First-principles data

compound, case, functional, Fe displacement from the ideal lattice site [Å]
4H-SiC, "Fe-on-C substitution (Fe_C), 4H polytype, C_k site, charge +1, 1 unpaired e⁻, off-site Fe (in effect an interstitial adjacent to a vacancy)", DFT-r2SCAN, 1.11